First-principles data

* In6AlSb7 (R3m): PET-OMAD-S (machine-learned potential) K_0 44 GPa
* AgHf (P4/nmm): r2SCAN K_0 129 GPa
* CdZr2N (Cmcm), in the Zr2ZnN lattice: PBEsol K_0 207 GPa
* Au8Fe3 (C2/m), in the Fe3Pd8 lattice: PBEsol K_0 311 GPa
* Cd3Be2SSe4 (I-4m2): PBEsol K_0 63 GPa
* La9Co2Sn3 (P-3m1): PET-OMat-S (machine-learned potential) K_0 39 GPa
* PdCo2Se4 (P1), P1-ordered: MACE-MPA-0 (machine-learned potential) K_0 75 GPa
* Ag2SiS2Se (Imm2): PET-OMAD-S (machine-learned potential) K_0 61 GPa